PbPdGd in No. 189 by r²SCAN → volume 23.1 Å³/atom
Ba2Na10O7 in No. 8 by r²SCAN → volume 16.4 Å³/atom